First-principles data

Q: What does rev-vdW-DF2//r2SCAN+rVV10 give for the etch step F2(g) → F (on a further Ge and a further Si) + F (on a further Si), with the surface's Ge-Si parted (the first reaction of F2 near the Si-Ge back bond of (*Ge)SiF3; once the site has reacted with 2 F2; Ge in place of three of the site's Si neighbours) on dimer-reconstructed Si(100)-(2×1) surface with each dimer atom capped by one F (surface unit cell of 1.18 nm²) (remark: not checked against measurements)?
A: The energy of adsorption before the reaction step (negative if bound) is -0.10 eV and the ΔE_rxn (separated reactants → product) is -5.69 eV.

Task: estimate the RPBE//r2SCAN+rVV10 result for the etch step (*O)3SiF + FNO(g) → (*O)2SiF2 + *ONO (FNO breaking the Si-O back bond) on low-cristobalite SiO2(101) surface with 4.9 F per 100 Å² (1.63 nm² supercell) (remark: not checked against measurements).
Answer: energy change on adsorption of the intact reactant (negative if bound) 0.08 eV, ΔE (separated reactants → product) 1.09 eV and energy change on forming the product from the separated reactants at the most favourable site identified 1.02 eV

Q: What does rev-vdW-DF2//r2SCAN+rVV10 give for the etch step (*Ge)(*GeF)(*Si)SiF + HF(g) → (*GeF)(*Si)SiF2 + *GeH (HF breaking the Si-Ge back bond) on Si0.5Ge0.5(100)-(2×1):F (one F per dimer atom) (target Si bound before the step to F at 1.59 Å, another Si at 2.35 Å and two Ge neighbours at 2.39 and 2.47 Å, 2.39 Å bond severed, in-plane cell area 1.22 nm²) (remark: not checked against measurements; one random arrangement of the alloy)?
A: The energy change on adsorption of the intact reactant (negative if bound) is -0.49 eV and the ΔE (separated reactants → product) is -0.48 eV.